Calculated properties

With PBEsol, we obtain for NiZr2(1 0 1) (I4/mcm) (6.0 Å film) a work function φ of 3.64 eV.